{"formula": "Rb2PdPu3O12", "sg": "R-3, #148", "xc": "r2SCAN+U", "calculated direct band gap [eV]": 1.20, "calculated Eg (with SOC) [eV]": 1.02}
{"formula": "CsGdHgS3", "sg": "Cmcm, #63", "xc": "HSE06", "calculated direct band gap [eV]": 3.03, "calculated Eg (with SOC) [eV]": 3.00}
{"formula": "Ba2LaRhO6", "sg": "Fm-3m, #225", "xc": "HSE06", "calculated direct band gap [eV]": 1.45}
{"formula": "(ClO2)SbF6", "sg": "P2/c", "xc": "r2SCAN+rVV10", "calculated direct band gap [eV]": 2.71, "calculated Eg (with SOC) [eV]": 2.70}
{"formula": "Li8CoO6", "sg": "P63cm, #185", "xc": "HSE06", "calculated direct band gap [eV]": 2.68}
{"formula": "Rb2HgFeBr6", "sg": "C2/m", "xc": "HSE06", "calculated direct band gap [eV]": 1.77, "calculated Eg (with SOC) [eV]": 1.75}
{"formula": "NaPuGe2Br8", "sg": "P2/m, #10", "xc": "HSE06", "calculated direct band gap [eV]": 2.73}
{"formula": "PrZn3P3", "sg": "P63/mmc, #194", "xc": "HSE06", "remark": "4f levels left out", "calculated direct band gap [eV]": 1.64}